{"formula": "VCu5", "sg": "Cmmm", "xc": "DFT (PBEsol)", "ΔHf [eV atom⁻¹]": 0.2}